{"compound": "ScTeS", "space_group": "Cmcm", "system": "Br_Te, 1 of 12 replaced", "method": "TM", "remark": "doubtful: it includes the strain energy of another functional's geometry", "substitution energy [eV]": -0.93}
{"compound": "chalcopyrite AgInSe2", "system": "Be substituting for Ag, 1 in 8", "method": "r²SCAN", "substitution energy [eV]": 0.13}
{"compound": "manganese monoboride (MnB)", "space_group": "I41/amd", "system": "Ni_Mn, 1 of 16 replaced", "method": "HSE06", "remark": "doubtful: it includes the strain energy of another functional's geometry", "substitution energy [eV]": -0.02}
{"compound": "ordered Mg0.75Hg0.25Te", "space_group": "P-43m", "system": "In_Hg, 1 of 4 replaced", "method": "SOGGA11", "substitution energy [eV]": 0.61}
{"compound": "ZrPd2Cu", "space_group": "Pmmn", "system": "Hf_Zr, 1 of 8 replaced", "method": "r²SCAN+SOC", "remark": "doubtful: it includes the strain energy of another functional's geometry", "substitution energy [eV]": -0.05}
{"compound": "orthorhombic lanthanum orthotantalate", "system": "Hf_La, 1 of 4 replaced", "method": "LDA", "remark": "doubtful: it includes the strain energy of another functional's geometry", "substitution energy [eV]": 1.23}
{"compound": "VCrIr6", "space_group": "P-6m2", "system": "Fe_Ir (site 2 of 2), 1 of 18 replaced", "method": "r²SCAN+rVV10", "substitution energy [eV]": 0.92}
{"compound": "Mo10Si5P", "space_group": "I422", "system": "As_Si (next to 8 Mo and 2 P), 1 of 15 replaced", "method": "PBEsol", "substitution energy [eV]": 1.55}